RPBE gives H migration by the interstitial mechanism in fcc Ir [Fm-3m] (path: the lowest for long-range travel) (remark: the same calculation in PBEsol missed its lab check) a lowest principal value of the saddle's elastic dipole less the ground state's orientation average (positive if it expands the crystal) of -0.8 eV, a middle principal value of the saddle's elastic dipole less the ground state's orientation average (positive if it expands the crystal) of 4.3 eV and a highest principal value of the saddle's elastic dipole less the ground state's orientation average (positive if it expands the crystal) of 4.3 eV.
HSE06 predicts that interstitial Li in alpha-quartz SiO2 [P3221] (in its lowest form at each charge) (remark: not checked against measurements) has a lowest principal value of the elastic dipole (positive if it expands the crystal) (charge +1, Fermi level at the valence band top) of -0.5 eV, a middle principal value of the elastic dipole (positive if it expands the crystal) (charge +1, Fermi level at the valence band top) of 0.8 eV and a highest principal value of the elastic dipole (positive if it expands the crystal) (charge +1, Fermi level at the valence band top) of 2.0 eV.
r2SCAN gives a Ge dangling bond backed by two Si and one Ge near the interface of SiO2 on relaxed Si0.25Ge0.75(001) (1.4 Å into the Si0.25Ge0.75 from interface 1, total charge 0, reaction: Ge• + HF → Ge-F + H) (remark: one path at one site in one model; the released atom ends up bonded, not free; not checked against measurements) an energy of the initial state relative to the neutral dangling bond alone and HF in the gas of -0.29 eV, an energy of the transition state relative to the neutral dangling bond alone and HF in the gas of 1.34 eV, an energy of the final state relative to the neutral dangling bond alone and HF in the gas of 0.02 eV and a reaction energy from separated reactants to separated products of 1.25 eV.
rev-vdW-DF2 gives the reaction SiCl3OC(CH3)(CHC(CH3)(O))* → SiCl2OC(CH3)(CHC(CH3)(O))* + Cl* on Si-terminated PtSi(011) (axes b < a < c) (remark: this method missed its lab check) an energy of the transition state relative to the gas-phase reactant of -1.64 eV.
r²SCAN+rVV10 predicts that a polar o-phase (Pca21) ZrO2 (101) film with 3 layers of metal ions and vacuum on both sides (bare slab, polar direction along c, face labels follow the polarization of the bulk-truncated structure) (remark: not checked against measurements; the film left that phase as it relaxed, and what it became depends on the search) has a mean bond length of O bound to 2 cations (at the polarization's positive face) of 2.00 Å, a mean Bader charge of O bound to 2 cations (at the polarization's positive face) of -1.24 e, a mean bond length of O bound to 3 cations (at the polarization's positive face) of 2.15 Å and a mean Bader charge of O bound to 3 cations (at the polarization's positive face) of -1.33 e.
transition-state theory on r²SCAN-D4//PBE0-D3(BJ) gives the gas-phase reaction ZrCl3(NHMe) → ZrHCl3 + HN=CH2 (remark: not checked against measurements; the saddle lies below the separated products) a log10 of the high-pressure rate constant in s⁻¹ (200 °C) of -9.6, a log10 of the high-pressure rate constant in s⁻¹ (300 °C) of -4.8 and a log10 of the high-pressure rate constant in s⁻¹ (400 °C) of -1.7.
r2SCAN gives Pca2_1 HfO2:(Y,Ti) with 12.5% Y and 6.25% Ti on the cation sublattice and 3.12% charge-compensating V_O on the O sublattice (unstressed, disorder represented by a single Hf26Y4Ti2O62 quasirandom cell) (remark: not checked against measurements; the polar phase is strongly distorted) a mean optical permittivity of 4.68.
HSE06-D3(BJ)//r²SCAN+rVV10 predicts that the reaction Ni* + 2 F* → Ni vacancy + NiF2(g) at a top Ni atom (originally bonded to 5 F) on NiF2(110) facet (A = 1.20 nm² per surface cell) (remark: not checked against measurements) has a desorption energy of the etch product of 5.15 eV.
r²SCAN+rVV10 predicts that the etch step (*N)2(*NH)Si(NH2) + HF(g) → (*N)2(*NH)SiF + NH3(g) (HF replacing NH2, with a neighbouring group of the surface as the proton's relay) on amorphous Si3N4 substrate covered with NH2 at 4.3 per nm² and NH at 4.3 per nm² (reaction site: Si, initial bonds to N: 1.71, 1.71, 1.81 and 1.85 Å, bond broken: 1.71 Å, cell area: 1.16 nm²) (remark: not checked against measurements; its edge-sharing tetrahedra may be unusually reactive; one patch of a glass that a learned potential made; one site of one small amorphous model; other bonds change too; the surface is metastable, as it has a lower form) has a reaction energy (from the separated reactants to the separated products) of -0.98 eV, a reaction energy (from the separated reactants to the adsorbed products, before desorption) of -1.32 eV and a desorption energy of the gaseous product of 0.35 eV.
r²SCAN+rVV10 predicts that a pseudomorphic Pt film on Nb(110) has a lower principal misfit strain (positive if stretched) (against its own fcc (111)) of -3.1 %, a higher principal misfit strain (positive if stretched) (against its own fcc (111)) of 18.7 % and a biaxial misfit strain (positive if stretched) (against bcc (110) at the same volume per atom) of 5.7 %.
a collision-limit estimate on PBE0-D3(BJ) with Lindemann falloff gives the gas-phase reaction SiCl3OC(CH3)(CHC(CH3)(O)) → SiCl3OC(CH3)(CHC(CH2)(O)) + H (remark: not checked against measurements) a log10 of an upper bound on the rate constant in s⁻¹ (300 °C, in 100 Pa of N2) of -17.2.
HSE06 gives an O vacancy (charge +1; the missing O was bonded to 1 In, 1 Ga and 1 Zn; nearest metals Ga at 1.9 Å, In at 2.1 Å, Zn at 2.2 Å, Ga at 3.6 Å and Ga at 3.7 Å) in amorphous phase of InGaZnO4 (3 K/ps quench) (remark: not checked against measurements; a learned potential made the glass) an energy relative to the mean of the two neighbouring charge states (positive if this form is never stable) of 0.38 eV.
LAK on r²SCAN geometries gives an In atom (bonded to 5 O at 2.07 to 2.26 Å) in amorphous InGaZnO_x (In/Ga/Zn molar ratio 3/1/1) (defect-free, melt-quenched sample 2) (remark: such values missed their lab check, which had only other elements; a learned potential made the glass) a quadrupole coupling C_Q of ¹¹⁵In of -150 MHz.
LC-ωPBE-D3(BJ)/SMD//B3LYP-D4 predicts that Si-N bond breaking by HF(aq) together with H3O⁺(aq) in a cluster model of polysilazane or H-rich silicon nitride (SiH2(NH2)-NHSiH3) (3 additional explicit water molecules, 1 M preassociated etchant, alternative associative pathway, not the lowest path found) (remark: this method missed its lab check; rough, as a constrained structure stands in for a saddle; ωB97M-V's Si-N barriers are far below those from measured etch rates) has a Gibbs energy barrier at 25 °C (largest rise from the reactants or any minimum reached first) of 22.4 kJ/mol.
PBEsol gives an ordered alloy with C on 1 of 8 In sites in InP [F-43m] (neutral In7CP8 cell of symmetry F-43m, in shear on (111) along [11-2], other stresses relaxed) (remark: not checked against measurements; the pure host may fail in another way; earlier instabilities weren't tested) a change in the ideal shear strength from the pure host's of -51.7 %.
RPBE + transition-state theory with r²SCAN vibrations predicts that NbSi2 [P6222] (Si excess of 0.2 at.%) (remark: the same calculation in r2SCAN missed its lab check on diffusion in compounds; a lower path may exist) has a Arrhenius activation energy at 300 °C of the net-transport (not tracer) diffusivity of Nb (along c) of 3.73 eV, a log10 of the net-transport (not tracer) diffusivity of Nb in cm²/s at 100 °C (along c) of -54.3, a log10 of the net-transport (not tracer) diffusivity of Nb in cm²/s at 300 °C (along c) of -36.5 and a log10 of the net-transport (not tracer) diffusivity of Nb in cm²/s at 400 °C (along c) of -31.7.
RPBE//rev-vdW-DF2 predicts that Al(iPr-amd)(C2H5)* → Al(C2H5)* + iPr-amd* on Al/Co-terminated CoAl(110) (iPr-amd: N,N'-diisopropylacetamidinate) has an activation barrier from the adsorbed reactant of 1.09 eV.
r²SCAN+rVV10 predicts that SiMe4 adsorbed on TiN(111), with a full layer of O in the places of the next N (1.08 intact molecules per nm²) (remark: an idealized termination) has a net Bader charge on the adsorbate of 0.01 e and a work function change on adsorption of -0.01 eV.
B3LYP-D4/C-PCM predicts that TS3 for Si–N cleavage in Si(NHSiH3)2F-NHSiH3 (Si3N4 cluster model) by NH3 in water (3 further explicit waters, etchant at 1 mol/L, associative path; at this point: Si-N forms) has a Si-N distance (bond to the leaving group) of 1.995 Å, a magnitude of the imaginary frequency of 88 cm-1, a Si-N distance (forming bond) of 2.817 Å and an angle between the forming bond and the bond to the leaving group of 79 degrees.
PBEsol + Kubo-Greenwood predicts that randomly distributed O_N substitutional defects in ZrN [Fm-3m] (24% of N sites, equivalent to 12.0 per 100 total lattice sites, no thermal vibrations, isotropic average) (remark: not checked against measurements) has a residual resistivity of 21.6 μΩ cm and a residual resistivity per defect concentration of 1.8 μΩ cm per % of sites.
RPBE on rescaled rev-vdW-DF2 geometries predicts that Al in place of one Ru atom 2.3 Å below the Ru(10-11) surface (remark: the same calculation in rev-vdW-DF2 missed its lab check on pure metals) has a substitution energy (Al taken from solid Al, Ru returned to solid Ru) of -0.64 eV and a segregation energy (from the like site 4.4 Å deep, negative if this site is favored) of 0.05 eV.
CCSD(T)//ωB97X-D3(BJ) gives the gas-phase dissociative ionization e⁻ + NbO(NH2) → Nb(NH2)⁺ + O + 2 e⁻ (remark: not checked against measurements; some of this molecule's thresholds have a large triples correction) a thermochemical threshold energy at 0 K of 14.08 eV.
r2SCAN predicts that an extra Ca atom in organosilicate glass (SiCOH) with one methyl group to three Si (mean over cells' lowest sites) (remark: not checked against measurements; the glass is a bond-switching model) has a transition level above valence band (+2/0) of 3.64 eV.
PBEsol on r²SCAN geometries gives H on O's site (2.1 Å into the amorphous HfO2 from the electrode's outer plane; nearest its centre are H at 0.0 Å, Hf at 2.0 Å and Hf at 2.1 Å) in a stack of a-HfO2/a-SiO2 capacitor with TiN(001) top and bottom electrodes and an extra 1.7 O atoms per nm² (remark: atoms' shifts narrowly missed their lab check; one small model of the interface) an initial-state Ti 2p binding-energy shift caused by the defect (mean over 2 atoms 3.5 Å from the defect's centre) of 0.01 eV.
transition-state theory on rev-vdW-DF2//r²SCAN+rVV10 predicts that H2O adsorbed on a full inhibitor layer of bis(dimethylamino)dimethylsilane (bound by SiMe2(NMe2)2 + H* → SiC4H12N* + C2H7N; 1.8 per nm²) on amorphous Al2O3 with 7.2 OH/nm² (lateral cell area 1.11 nm², under 10 Pa of gas) (remark: r2SCAN+rVV10 missed its lab check on layers' densities and losses; one patch of a glass that a learned potential made; the slab has a lower form) has a log10 of the equilibrium fractional coverage by the intact molecule, ignoring reactions (250 °C) of -6.5.
ωB97X-D3(BJ) predicts that the gas-phase abstraction Ru(CH2CHCHCH2)(PhEt) + Cl → Ru(cyclo[C(CH2CH2)CHCHCHCHCH])(CH2CHCHCH2) + HCl (PhEt: ethylbenzene) has an activation entropy at 298 K and 1 bar (from separated reactants, doublet path) of -128.6 J/(mol K) and a zero-point contribution to the activation enthalpy (from separated reactants, doublet path) of -18.8 kJ/mol.
LAK on r²SCAN geometries predicts that an In atom (bonded to 5 O at 2.06 to 2.30 Å) in amorphous InGaZnO_x (In/Ga/Zn molar ratio 4/2/3) (defect-free, melt-quenched sample 6) (remark: such values missed their lab check, which had only other elements; a learned potential made the glass) has a quadrupole coupling C_Q of ¹¹⁵In of 411 MHz.
HSE06 ΔSCF on r²SCAN+rVV10 geometries predicts that an O atom (in ClHHfO; bonded to H and Hf, and to Hf of the surface) of the adsorbed product of the step (O)2HfCl2* + H2O → (O)2HfCl(OH)* + HCl (earlier: HfCl4 binds at O-H and loses Cl as HCl, then the grafted group loses Cl as HCl to another O-H) on hydroxylated monoclinic HfO2(-111), with 2.3 terminal OH and 2.3 bridging OH per nm² (coverage 0.76 per nm²) (remark: its lab check passed, but had no case like this; the product may have lower forms) has a core-level O 1s binding energy (from the vacuum level of the adsorbate-free surface, calibrated to one measured line) of 537.44 eV and a core-level O 1s binding-energy shift (relative to the substrate's own line) of 2.25 eV.
LAK with a full core hole on r²SCAN geometries gives an O atom (neighbours Ga at 1.83 Å (which has 4 O), Zn at 1.96 Å (4 O), In at 2.24 Å (6 O)) in amorphous InGaZnO_x (In/Ga/Zn molar ratio 1/3/6) (defect-free cell from quench 4, reconstructed into a lower-energy geometry, 1 eV spectral smearing, energy scale anchored to the experimental peak of ZnO) (remark: such values missed their lab check; a learned potential made the glass) an onset of the O K-edge absorption (where the cross-section reaches 0.25 Mb) of 531.60 eV, a centroid of the O K-edge absorption (over 528 to 548 eV) of 538.61 eV, a peak energy of the O K-edge absorption (1st of 3 peaks) of 532.8 eV, a peak energy of the O K-edge absorption (2nd of 3 peaks) of 541.1 eV and a peak energy of the O K-edge absorption (3rd of 3 peaks) of 547.2 eV.
r2SCAN gives a vacancy on the aluminum sublattice (V_Al) in PtAl [P213] (remark: this method missed its lab check on diffusion in compounds) a migration barrier of 1.05 eV and an activation energy of diffusion, formation plus migration (stoichiometric crystal at 300 °C) of 2.70 eV.
PBEsol gives NaCl-type ZnO with Cd substituting 8.33% of the cations (unstressed, disorder represented by a single Zn44Cd4O48 quasirandom cell) (remark: the same calculation in HSE06 missed its lab check) a calculated band gap (counting any defect levels) of 0.59 eV.
r²SCAN+rVV10 gives perovskite-type KNbO3 (biaxially strained (001) film, ε = +3%, Amm2 structure, pseudocubic axes a_pc ≤ b_pc) (remark: not checked against measurements) a lattice constant a of 4.127 Å, a lattice constant b of 4.127 Å, a lattice constant c of 3.914 Å, a volume per formula unit of 66.66 Å³ and a mean bond angle at the anions that join octahedra of 169.0 degrees.